First-principles data

With r2SCAN linear response, we obtain for FeAuF₆ (I4/m) a width of the magnon spectrum calculated by linear response of 373 meV, a paramagnetic Curie temperature θp from linear-response theory of -489 K, a spin stiffness D from linear-response theory of 1128 meV Å² and a TC^MFA (linear response) of 992 K.
With DFT-r2SCAN, we obtain for Sc₂CoSb₂ (Pn3̄m) a V/N of 22 Å3/atom.